Within DFT (LDA), Er-doped monoclinic Hf0.5Zr0.5O2 (P21/c) with Er on 6.25% of cation sites and charge-compensating vacancies on 1.56% of O sites (stress-free, one quasi-random Hf15Zr15Er2O63 cell) (remark: not checked against measurements) is found to have a shortest lattice parameter of the pseudocubic cell of 5.099 angstrom, an intermediate pseudocubic lattice parameter of 5.164 angstrom and a longest pseudocubic axis of 5.253 angstrom.

m-phase ZrO2 (P21/c) containing gadolinium at 12.5% and niobium at 12.5% of all cations (stress-free, one quasi-random Zr24Gd4Nb4O64 cell) was studied in DFT (LDA) (remark: not checked against measurements), where its shortest lattice parameter of the pseudocubic cell equals 5.097 angstrom, its intermediate pseudocubic lattice parameter equals 5.212 angstrom and its longest pseudocubic axis equals 5.237 angstrom.